Computed values

ordered Sn₀.₂₅Ge₀.₇₅Se₀.₂₅S₀.₂₅Te₀.₅ (Pm, No. 6)
functional: GW (G₀W₀@PBEsol)
remark: doubtful: the k-points may have missed a band edge, or a crossing of bands
calculated band gap Eg: 0.32 eV

Al1 Ge4 La2 Zn3 (P4̄m2, No. 115), Cd at the Zn position (5-fold site), 16.7% Cd doping
functional: DFT (r2SCAN)
remark: doubtful
DOS within ~0.4 eV of EF: 0.390 states/eV per atom

Ir3 Zn1 (P6̄m2, No. 187), (112̄0) slab, film 6.8 angstroms in thickness
functional: DFT (PBEsol)
surface formation energy: 2.84 J/m2

Mo4 Zr1, (100) slab, roughly 7 Å in thickness, corresponding to a {210} face of the cubic parent
functional: DFT (r2SCAN)
work function Φ: 4.34 eV

aluminate sodalite Sr₄Al₆O₁₂S, Ge at the Al position, 1 in every 12 substituted
functional: r2SCAN+D3(BJ)
calculated widest band gap in the vicinity of the Fermi level: 3.512 eV
calculated energy gap between occupied and unoccupied states: 0.000 eV

Ge1 Sc5 Se5 (C2/m, No. 12), (100) slab, film 5.7 angstroms in thickness
functional: hybrid DFT (HSE06)
work function Φ: 3.90 eV

Mo2 S6 W1 (Cm, No. 8), neutral S-on-Mo antisite, 36-atom cell, chemical potentials of the pure elements
functional: rVV10
formation enthalpy: 5.63 eV

Mo1 Ru1 Ta1 Ti1 (F4̄3m, No. 216), Hf at the Ta position, 1 in every 8 substituted
functional: hybrid DFT (HSE06)
DOS within ~0.4 eV of EF: 0.625 states/eV per atom